Computed values

Task: estimate the PBEsol on r2SCAN+rVV10 geometries result for Zr in place of Ti at the 180° domain wall on (100) in tetragonal BaTiO3 (with a and b clamped to SrTiO3, charge 0, defect at (0.5, 0.5, 0.5) of the non-polar parent's cell, one defect per 65 Å² of wall, wall moving held flat) (remark: not checked against measurements).
Answer: energy barrier for the domain wall to step through the defect in the easier direction 0.182 eV, harder-direction activation barrier for a domain-wall step across the defect 0.183 eV, overall DW propagation barrier across the defect site (easier direction) 0.334 eV, overall barrier to wall passage through the defect, higher-barrier direction 0.334 eV and energy barrier for moving the defect-free domain wall over the same wall area 0.307 eV

Task: estimate the HSE06 on r2SCAN+rVV10 geometries result for La in place of Zr at the 180° domain wall on (100) in polar orthorhombic (Pca21) ZrO2 (with the tetragonal pattern reversed and the polar layers in register, charge -1, defect at (0, 0, 0) of the non-polar parent's cell, one defect per 51 Å² of wall, wall moving with oxygen crossing the cation plane) (remark: not checked against measurements; uncorrected for its images' field, which can attract the wall).
Answer: energy barrier for the domain wall to step through the defect in the easier direction 0.033 eV, harder-direction activation barrier for a domain-wall step across the defect 0.303 eV, overall DW propagation barrier across the defect site (easier direction) 0.451 eV and overall barrier to wall passage through the defect, higher-barrier direction 0.518 eV

Q: What does LDA on r2SCAN+rVV10 geometries give for La on the Hf sublattice paired with a missing O atom at the 180° ferroelectric domain wall on (010) in polar orthorhombic (Pca2₁) Hf<sub>0.5</sub>Zr<sub>0.5</sub>O<sub>2</sub> (opposite sign of tetragonal distortion in the two domains, no polar-layer offset, local Pbca structure, cations layered along [001], defect of charge +1 at fractional coordinates (0, 0, 0) and (0.25, -0.25, -0.25) of the paraelectric parent, 3-coordinated oxygen site, wall area 53 Å² per defect, oxygen crosses the cation plane as the wall moves) (remark: not checked against measurements; the defect partly reverses its neighbours; the defect changes its form as the wall passes; a layer can be half reversed, so the wall's places are only nominal; a lower path may be missing; a lower form on the path isn't counted; a well on the path isn't counted; an upper bound; uncorrected for its images' field, which can attract the wall)?
A: The energy barrier for the domain wall to step through the defect in the easier direction is 1.327 eV and the harder-direction activation barrier for a domain-wall step across the defect is 1.590 eV.

Q: What does LDA on r2SCAN+rVV10 geometries give for a vacancy of O at the 180° domain wall on (100) in polar orthorhombic (Pca21) HfO2 (with the tetragonal pattern kept and the polar layers in register, charge 0, defect at (0.25, 0.75, 0.25) of the non-polar parent's cell, 3-fold O site, one defect per 51 Å² of wall, wall moving with oxygen staying in its cation tetrahedron) (remark: not checked against measurements; the fixed cell favours places midway through a step; depends on the cell's width)?
A: The energy barrier for the domain wall to step through the defect in the easier direction is 0.069 eV, the harder-direction activation barrier for a domain-wall step across the defect is 0.084 eV, the overall DW propagation barrier across the defect site (easier direction) is 0.397 eV and the overall barrier to wall passage through the defect, higher-barrier direction is 0.423 eV.

Task: estimate the HSE06 on r2SCAN+rVV10 geometries result for Gd on the Hf sublattice paired with a missing O atom at the 180° ferroelectric domain wall on (010) in polar orthorhombic (Pca2₁) Hf<sub>0.5</sub>Zr<sub>0.5</sub>O<sub>2</sub> (opposite sign of tetragonal distortion in the two domains, no polar-layer offset, local Pbca structure, cations layered along [001], defect of charge +1 at fractional coordinates (0, 0, 0) and (0.25, -0.25, -0.25) of the paraelectric parent, 3-coordinated oxygen site, wall area 53 Å² per defect, oxygen crosses the cation plane as the wall moves) (remark: not checked against measurements; the defect partly reverses its neighbours; the defect changes its form as the wall passes; a layer can be half reversed, so the wall's places are only nominal; the defect's form is only metastable; a well on the path isn't counted; uncorrected for its images' field, which can attract the wall).
Answer: energy barrier for the domain wall to step through the defect in the easier direction 1.163 eV, harder-direction activation barrier for a domain-wall step across the defect 1.321 eV, overall DW propagation barrier across the defect site (easier direction) 1.365 eV and overall barrier to wall passage through the defect, higher-barrier direction 1.613 eV

Task: estimate the PBEsol on r2SCAN+rVV10 geometries result for a proton bound to O at the 180° domain wall on (100) in tetragonal PbTiO3 (with a and b clamped to SrTiO3, charge +1, defect at (0, 0.5, 0.5) of the non-polar parent's cell, one defect per 65 Å² of wall, wall moving held flat) (remark: not checked against measurements; uncorrected for its images' field, which can attract the wall).
Answer: energy barrier for the domain wall to step through the defect in the easier direction 0.252 eV, harder-direction activation barrier for a domain-wall step across the defect 0.414 eV, overall DW propagation barrier across the defect site (easier direction) 0.514 eV and overall barrier to wall passage through the defect, higher-barrier direction 0.522 eV

Task: estimate the PBEsol on r2SCAN+rVV10 geometries result for a missing Zn atom at the 180° domain boundary on (21-30) in wurtzite-phase ZnO (IDB* structure, kink-kink separation 2.5 cells, kink-mediated wall motion using the existing kinks, defect charge state q = -2, areal density 1/(89 Å²) on the wall) (remark: not checked against measurements; uncorrected for its images' field, which can attract the wall).
Answer: energy barrier for the domain wall to step through the defect in the easier direction 0.166 eV, harder-direction activation barrier for a domain-wall step across the defect 0.167 eV, overall DW propagation barrier across the defect site (easier direction) 0.822 eV and overall barrier to wall passage through the defect, higher-barrier direction 0.947 eV

Task: estimate the r2SCAN on r2SCAN+rVV10 geometries result for Na-for-Ba substitution at the (100) 180° domain wall of tetragonal BaTiO<sub>3</sub> (strained to match SrTiO<sub>3</sub> in a and b, defect carrying charge -1 at (0, 0, 0) in units of the non-polar parent's lattice vectors, sheet density of one defect per 65 Å² of wall, wall translated with a flat profile) (remark: not checked against measurements; the defect partly reverses its neighbours; uncorrected for its images' field, which can attract the wall).
Answer: energy barrier for the domain wall to step through the defect in the easier direction 0.341 eV, harder-direction activation barrier for a domain-wall step across the defect 0.390 eV, overall DW propagation barrier across the defect site (easier direction) 0.391 eV and overall barrier to wall passage through the defect, higher-barrier direction 0.391 eV